Calculated properties

compound  space group  system  theory  remark  result
enargite-type Cu3SbS4  -  Co-on-Cu substitution (site 1 of 2), 1/12 substitution  DFT (PBEsol)  -  electronic density of states near the Fermi level (within about 0.4 eV) 0.449 states/eV per atom
A15 Nb3Sn  Pm-3n  -  AM05  -  electronic density of states near the Fermi level (within about 0.4 eV) 1.208 states/eV per atom
Y2Co3Ge  P6_3/mmc, #194  neutral Co on the Ge site, calculated in a cell of 36 atoms  r2SCAN meta-GGA  -  electronic density of states near the Fermi level (within about 0.4 eV) 0.714 states/eV per atom; spin polarization near the Fermi level -35.03 %; net magnetic moment of the simulation cell (spin only) 22.42 μ_B; largest atomic spin magnetic moment 1.750 μ_B
MgZrZn2  P4/mmm  (110) surface, 4.4 Å film  r²SCAN+SOC  -  electronic density of states near the Fermi level (within about 0.2 eV) 0.955 states/eV per atom
KAgC2  P4/mmm, #123  -  HSE06 hybrid DFT  -  a-axis lattice constant 4.314 angstrom; lattice parameter c 5.317 angstrom; theoretical density 2.869 g/cm^3; mean NN distance 1.906 angstrom; minimum nearest-neighbour distance 1.236 angstrom
Co4Cu  -  slab cut parallel to the (110) plane, ~12 Å thick ({210} of the parent cubic lattice), outermost Co replaced by Ni  r2SCAN meta-GGA  -  electronic density of states near the Fermi level (within about 0.2 eV) 0.786 states/eV per atom; spin polarization near the Fermi level -67.81 %; largest atomic spin magnetic moment 2.031 μ_B
Ag3Cu7  R-3m, #166  -  GAM  -  electronic density of states near the Fermi level (within about 0.4 eV) 0.276 states/eV per atom
MgHf3Pd12  P4/mmm, #123  -  r2SCAN meta-GGA  -  a-axis lattice constant 3.974 angstrom; lattice parameter c 15.85 angstrom
BeHgZn2S4  R3m  -  MACE-MPA-0 (machine-learned potential)  -  C44 24.04 GPa; Hill-averaged Poisson ratio 0.316; polycrystalline longitudinal sound velocity 4.587 km s⁻¹; S-wave velocity of the polycrystalline material 2.378 km s⁻¹; Debye temperature ΘD from the average sound velocity 290.7 K
CdI2  -  Ag substituting for Cd in a sheet, 1 in 16  r2SCAN meta-GGA  -  a-axis lattice constant 4.293 angstrom; vertical distance between the top and bottom atoms 3.432 angstrom; average of the 6 shortest interatomic distances from the doping site 2.986 angstrom; per-atom area change ΔA/A0 -0.364 %
Y2SiSe  P4/mmm, #123  neutral vacancy on the Si sublattice, calculated in a cell of 32 atoms  MS-B86bl  -  electronic density of states near the Fermi level (within about 0.4 eV) 0.300 states/eV per atom
NbW4S8Se2  Cm  sheet, 1 layer  r²SCAN+rVV10  -  electronic density of states near the Fermi level (within about 0.2 eV) 0.238 states/eV per atom
SrMg4  I4/m  -  OFR2  -  electronic density of states near the Fermi level (within about 0.2 eV) 0.476 states/eV per atom
Ca2Zn3Al  P6_3/mmc, #194  (10-10) slab, 14.5 Å thick layer  HSE06 hybrid DFT  -  computed energy gap 0.00 eV
Ti2FeIr  P4/mmm, #123  neutral vacancy on the Ti sublattice, relative to the pure elements, supercell of 32 atoms  DFT (PBEsol)  -  formation energy E_f 2.63 eV
Cu9Zn2Ge  P4/mmm, #123  neutral Zn on the Ge site, relative to the pure elements, supercell of 48 atoms  HSE06 hybrid DFT  doubtful: it includes the strain energy of another functional's geometry  formation energy E_f -0.23 eV